{"formula": "AlAg2PdY4", "sg": "R-3m", "xc": "r²SCAN", "energy width ΔE of the hyperbolic window [eV]": 0.00, "average interband ε₂ between 800 and 2500 nm": 31}
{"formula": "AlPd2La", "sg": "P63/mmc", "xc": "r²SCAN", "energy width ΔE of the hyperbolic window [eV]": 0.00, "average interband ε₂ between 800 and 2500 nm": 30}